DFT results

At the ωB97X-D3(BJ) level, the gas-phase ligand exchange BBr3 + Si2H6 → BHBr2 + SiH3SiH2Br shows an activation entropy at 298 K and 1 bar (from separated reactants, singlet path) of -158.1 J/(mol K) and a zero-point contribution to the activation enthalpy (from separated reactants, singlet path) of 9.1 kJ/mol.